First-principles data

RPBE//rev-vdW-DF2 gives the surface reaction Ru(PF₃)₅_ads → Ru(PF₃)₄_ads + PF₃_ads on Ru(0001) with an O precoverage of 7.5 × 10¹⁴ atoms/cm² (slab cell with a surface area of 1.59 nm²) (remark: the reactant is unbound in this method, so this means little) an activation barrier from the adsorbed reactant of 2.00 eV.
r2SCAN+rVV10//rev-vdW-DF2 gives Mo(C6H6)(CO)2* dissociation into Mo(CO)2* and C6H6* on Mo(110) (remark: the same calculation in rev-vdW-DF2 missed its lab check; a much lower path may exist; DFT didn't follow the whole path) an activation barrier from the adsorbed reactant of 2.33 eV.